compound & case & functional & remark & result \\
\hline
one added water molecule (whole or as two hydroxyls) in amorphous InGaZnO4 & at a site beside a void where it rests at charge 0 as two hydroxyls, with O bonded to Zn at 2.09 Å, In at 2.16 Å, In at 2.56 Å, and O bonded to In at 2.16 Å, In at 2.18 Å, Fermi level at the conduction band minimum, against water vapour & HISS & a learned potential made the glass; not checked against measurements, and a related check on crystals missed; without dispersion; one site in one model & formation energy in charge state 0 -0.64 eV \\
α-cristobalite SiO2(101) with 4.9 single silanols per nm² & band of the O-H stretch of OH bonded to Hf and Si (one mode per cell) at the reacting site after the step O-HfCl3* + H2O → O-HfCl2(OH)* + HCl (earlier: HfCl4 binds at O-H and loses Cl as HCl), 1.6 nm² cell & rev-vdW-DF2 & such values missed their lab check in r2SCAN+rVV10; the product may have lower forms & harmonic vibrational frequency 3584 cm⁻¹ \\
CHCH2CCCH adsorbed on Rh(211) & - & rev-vdW-DF2 & this method missed its lab check & formation energy referenced to gas-phase CH$_{4}$ and H$_{2}$ 4.72 eV \\
ferroelectric orthorhombic HfO$_{2}$ & O-site N (N$_\text{O}$), on the 4a site with 3 Hf + 1 O neighbours at a mean 2.21 Å & r2SCAN with HSE06 band edges & such peaks were too low in GaN; this method missed its lab check on levels & luminescence band maximum for radiative capture of an electron by the defect with charge 0 2.69 eV \\
amorphous sp² network of BN & reaction B-N + HF → B-F + H-N of one molecule with one B-N bond, at one 1.42 Å bond picked as typical, with the attacked B bonded to 3 N, and the leaving N to 3 B at angles of 102° and 115° to the bond & PBE0-D3(BJ) on r2SCAN+rVV10 geometries & the same calculation in r2SCAN+rVV10 missed its lab check on reaction energies; the glass is a bond-switching model; the molecule splits at another bond first; the attacked bond doesn't fully break & reaction energy ΔE referenced to the isolated molecule and the bare glass, negative if favorable -0.77 eV \\
Σ39 (752)[-111] symmetric tilt grain boundary in fcc Ir & - & LAK + Landauer transport & the same calculation in r2SCAN missed its lab check & areal resistance 0.671 fΩ m²; ⟨R⟩, average electron reflection probability 57.0 %; area-normalized Landauer conductance 0.8503 ×10¹⁵ S/m² \\
O$_{2}$ interstitial in amorphous In-Zn oxide with a cation ratio of In:Zn = 1:1 & - & r²SCAN & a learned potential made the glass; not checked against measurements, and a related check on crystals missed; the sites that gave a value needn't be typical & standard deviation over sites beside voids of the effective correlation energy U 0.26 eV \\
indium vacancy with incorporated hydrogen near the interface between amorphous HfO$_{2}$ and the amorphous In$_{3}$GaZn$_{2}$O$_{8}$ beneath it & 3.2 Å into the amorphous In3GaZn2O8 from interface 1 & TASK & one site in one model; a metastable level in HSE06; the glass itself may hold the carrier; the same calculation in HSE06 missed its lab check & defect level (0/-1) above E$_{V}$ of a-In$_{3}$GaZn$_{2}$O$_{8}$ 0.52 eV; defect level (-1/-2) above E$_{V}$ of a-In$_{3}$GaZn$_{2}$O$_{8}$ 0.17 eV \\